Calculated properties

r²SCAN gives the (101) face of Nb5Al3 in I4/mcm, tetragonal (9.1 Å thick film) an E_surf of 2.26 J/m^2.
SevenNet-l3i5 (machine-learned potential) predicts that a neutral O vacancy defect (Vac(O)) (next to 1 Ru) in Y6RuO12 in R-3, rhombohedral (38-atom cell, μ_i = μ_i(pure element)) has a formation energy E_f of 1.62 eV.